First-principles data

Q: What does MS2 give for Ba4AsTe3 in Pm-3m, #221?
A: The near-Fermi-level density of states (DOS, window half-width ≈ 0.2 eV) is 0.656 states/eV per atom.

Experiment gives SnS2 (P-3m1) a = 3.649, c = 5.902 Å (CdI2 type, single crystal, X-ray diffraction) and a density of 4.5 g/cm³ (hexagonal).
Task: estimate the r2SCAN+D3(BJ) result for 2H-SnS2.
Answer: lattice constant a 3.658 Å, cell parameter along the c axis 5.942 Å, theoretical density 4.409 g/cc and nearest-neighbor distance averaged over all atoms 2.569 Å

Q: What does SevenNet-0 (machine-learned potential) give for Ti4RuRh in P4/mmm?
A: The lowest optical phonon frequency at Γ (imaginary shown as negative) is 58.50 1/cm.

Task: estimate the DFT-HSE06 result for ZrHf3Sb2As2 in P-3m1, #164 (remark: doubtful: the average over energy may be far from the value at the Fermi level itself, and can even change the other way).
Answer: near-Fermi-level density of states (DOS, window half-width ≈ 0.4 eV) 0.222 states/eV per atom